Calculated properties

We ran DFT (PBEsol) on a neutral Ge vacancy (next to 3 Co and 6 Mn) in MnCoGe (space group P31m) (27-atom cell) and found that its density of states within about 0.4 eV of the Fermi level is 0.698 states/eV per atom, its spin polarisation near the Fermi level is -24.01 %, its net spin moment of the cell is 35.98 μB and its largest spin moment on one atom is 3.248 μB.
We ran DFT (PBEsol) on In7Ag (space group P-6m2, No. 187) and found that its density of states within about 0.4 eV of the Fermi level is 0.444 states/eV per atom.
We ran vdW-DF-cx on TaMo2Si2C5 (space group P3m1, No. 156) and found that its density of states within about 0.4 eV of the Fermi level is 0.505 states/eV per atom.
When a Pd dopant on an Au site (Pd_Au) in Sc2AuAl3 (space group R-3m, No. 166) (substituted fraction x = 1/8) is calculated with TASK, the density of states within about 0.4 eV of the Fermi level is 0.592 states/eV per atom.
When a Sn dopant on an Al site (Sn_Al) in Zr5AlSb3 (space group P63/mcm, No. 193) (substituted fraction x = 1/4) is calculated with DFT (PBEsol), the density of states within about 0.4 eV of the Fermi level is 0.477 states/eV per atom.
We ran TM on Hf2TiSi2 (space group C2/m, No. 12) and found that its density of states within about 0.4 eV of the Fermi level is 0.634 states/eV per atom.
We ran optB88-vdW on a neutral Pt vacancy (V_Pt) in YPt2Zn (space group P4/mmm, No. 123) (32-site supercell) and found that its density of states within about 0.4 eV of the Fermi level is 0.294 states/eV per atom.
We ran DFT-LDA on MoWRu6Ge8 (space group R3) and found that its density of states within about 0.4 eV of the Fermi level is 0.618 states/eV per atom.
We ran r2SCAN meta-GGA on a neutral Au vacancy in Zr6AuAg (space group I4/mmm) (32-atom cell) and found that its density of states within about 0.4 eV of the Fermi level is 0.833 states/eV per atom.
When Sr substituting for Ca in CaRuPd2Ga4 (space group R-3m) (1 in 4) is calculated with r2SCAN meta-GGA, the density of states within about 0.4 eV of the Fermi level is 0.387 states/eV per atom.
We ran HSE06 hybrid DFT on a neutral Zr vacancy (V_Zr) in ZrMoSeTe3 (space group P3m1, No. 156) (24-site supercell) and found that its density of states within about 0.4 eV of the Fermi level is 0.050 states/eV per atom.
We ran r2SCAN meta-GGA on a Zr dopant on a Ti site (Zr_Ti) (site 2 of 4) in Ti7CuAl6 (space group P2/m, No. 10) (substituted fraction x = 1/14) and found that its density of states within about 0.4 eV of the Fermi level is 0.845 states/eV per atom.
We ran DFT-LDA on MgSn2 (space group R32, No. 155) (remark: doubtful) and found that its density of states within about 0.4 eV of the Fermi level is 0.415 states/eV per atom.
When Pb substituting for In in Ti4InN (space group P21/m) (1 in 4) is calculated with DFT (PBEsol), the density of states within about 0.4 eV of the Fermi level is 0.889 states/eV per atom.
We ran DFT-LDA on a neutral Te-on-Sc antisite (12-fold site) in Sc5Te4 (space group I4/m) (27-atom cell) and found that its density of states within about 0.4 eV of the Fermi level is 1.002 states/eV per atom.
We ran MS-B86bl on Hf2Zr5NbN8 (space group P2/m, No. 10) and found that its density of states within about 0.4 eV of the Fermi level is 0.314 states/eV per atom.
When NbRuCo4 (space group F-43m, No. 216) is calculated with r2SCAN meta-GGA, the density of states within about 0.4 eV of the Fermi level is 0.943 states/eV per atom, the spin polarisation near the Fermi level is -48.29 % and the largest spin moment on one atom is 1.875 μB.
When a neutral Ni vacancy (V_Ni) (next to 6 Cu, 2 Ga and 4 Ni) in Ni3Cu2Ga (space group Cmmm, No. 65) (36-site supercell) is calculated with HSE06 hybrid DFT, the density of states within about 0.4 eV of the Fermi level is 0.327 states/eV per atom.
We ran r2SCAN+rVV10 on a Bi dopant on a Hf site (Bi_Hf) (5-fold site) in Hf3S4Te2 (space group C2/m, No. 12) (substituted fraction x = 1/9) (remark: doubtful: the average over energy may be far from the value at the Fermi level itself, and can even change the other way) and found that its density of states within about 0.4 eV of the Fermi level is 0.124 states/eV per atom.
We ran N12 on a Co dopant on a Fe site (Co_Fe) in diiron trioxide (space group R-3c, No. 167) (substituted fraction x = 1/16) and found that its density of states within about 0.4 eV of the Fermi level is 1.037 states/eV per atom, its spin polarisation near the Fermi level is -41.14 %, its net spin moment of the cell is 31.78 μB and its largest spin moment on one atom is 3.295 μB.
We ran DFT (PBEsol) on Sc2MnGe2 (space group P4/mbm, No. 127) (remark: not the ground state) and found that its density of states within about 0.4 eV of the Fermi level is 0.777 states/eV per atom, its spin polarisation near the Fermi level is -27.83 % and its largest spin moment on one atom is 2.571 μB.
We ran HSE06 hybrid DFT on neutral La on the Sr site (La_Sr) in SrLaTi2O6 (space group I-42m, No. 121) (40-site supercell) and found that its density of states within about 0.4 eV of the Fermi level is 0.268 states/eV per atom.
When a neutral C interstitial in Ta3As (space group P1) (32-atom cell) is calculated with HSE06 hybrid DFT, the density of states within about 0.4 eV of the Fermi level is 0.414 states/eV per atom.
We ran HSE06 hybrid DFT on a Ga dopant on an Al site (Ga_Al) (next to 6 Al, 2 Co, 2 Ir and 4 Ni) in IrCoNi4Al6 (space group Fmm2, No. 42) (substituted fraction x = 1/12) and found that its density of states within about 0.4 eV of the Fermi level is 0.310 states/eV per atom.
When Pb substituting for Pt in L11 PtCu (space group R-3m) (1 in 16) is calculated with DFT (PBEsol), the density of states within about 0.4 eV of the Fermi level is 0.508 states/eV per atom.
When an In dopant on a Ge site (In_Ge) in Fe5Ge3 (space group P63/mcm, No. 193) (substituted fraction x = 1/12) is calculated with optB86b-vdW, the density of states within about 0.4 eV of the Fermi level is 0.786 states/eV per atom, the spin polarisation near the Fermi level is -45.42 % and the largest spin moment on one atom is 2.606 μB.
When W substituting for Si (4-fold site) in Pt2Si3 (space group P63/mmc) (1 in 18) is calculated with HSE06 hybrid DFT, the density of states within about 0.4 eV of the Fermi level is 0.249 states/eV per atom.
When NbAlCo2 (space group I-4m2, No. 119) is calculated with SG4, the density of states within about 0.4 eV of the Fermi level is 0.772 states/eV per atom.
When a B dopant on a C site (B_C) in Fe2CoGaC (space group P2/m, No. 10) (substituted fraction x = 1/6) is calculated with r2SCAN meta-GGA, the density of states within about 0.4 eV of the Fermi level is 0.588 states/eV per atom, the spin polarisation near the Fermi level is -41.72 %, the net spin moment of the cell is 31.74 μB and the largest spin moment on one atom is 2.179 μB.
We ran r2SCAN+SOC on Cu substituting for Pd (5-fold site) in La2Pd3InSi4 (space group P-4m2) (1 in 12) and found that its density of states within about 0.4 eV of the Fermi level is 0.315 states/eV per atom.
When a Sb dopant on a Sc site (Sb_Sc) in scandium monotelluride (space group P63/mmc, No. 194) (substituted fraction x = 1/16) is calculated with HSE06 hybrid DFT, the density of states within about 0.4 eV of the Fermi level is 0.492 states/eV per atom.
We ran r2SCAN meta-GGA on a Rb dopant on a Cs site (Rb_Cs) in CsTcCl6 (space group R-3m, No. 166) (substituted fraction x = 1/4) (remark: doubtful: the average over energy may be far from the value at the Fermi level itself, and can even change the other way) and found that its density of states within about 0.4 eV of the Fermi level is 0.901 states/eV per atom.